DFT results

According to r2SCAN, a (110) slab of Ir4Pt5 [#139] (11.7 Å thick) has a work function of 5.69 eV. At the HSE06 level, a (11-20) slab of Ti4InC2P [#187] (7.8 Å thick) shows a work function of 3.69 eV. At the r2SCAN level, a (100) slab of BaMn2Bi2 [#139] (9.1 Å thick) (remark: not the ground state) shows a work function of 3.62 eV. According to r2SCAN, a (10-10) slab of CrPdAs [#189] (5.6 Å thick) has a work function of 4.57 eV. At the r2SCAN level, a (110) slab of Zr4Cu3 [#139] (11.4 Å thick) shows a work function of 3.94 eV. At the HSE06 level, a (110) slab of Sc5Si2Te2 [#64] (12.9 Å thick) shows a work function of 3.85 eV. At the MGGAC level, the (101) surface of ScSnTe [P4/nmm] (11.1 Å film) shows a work function of 4.96 eV. At the r2SCAN+SOC level, a (101) slab of VWSn [#139] (6.2 Å thick) shows a work function of 3.88 eV. According to r2SCAN, a (110) slab of Co5Ga4Al [#123] (8.0 Å thick) has a work function of 4.92 eV. At the r2SCAN+SOC level, a (001) slab of TaIr [#51] (9.6 Å thick) shows a work function of 4.25 eV. At the HISS level, the (101) surface of HfTa5Mo4 [P4/mmm] (6.3 Å film) shows a work function of 3.76 eV. At the r2SCAN level, a (10-10) slab of TiNb2Zn6 [#191] (12.6 Å thick) shows a work function of 4.79 eV. According to HSE12s, a (100) slab of SrMgPdGe2 [#119] (8.6 Å thick) has a work function of 3.43 eV. At the HSE06 level, a (010) slab of Ti3C2N [#71] (10.6 Å thick) shows a work function of 3.59 eV. According to HSEsol, the (11-20) surface of NiCu3Al3 [R3m] (5.4 Å film) has a work function of 4.09 eV. According to r2SCAN, a (010) slab of SrZn2Sn2 [#11] (4.5 Å thick) has a work function of 3.61 eV.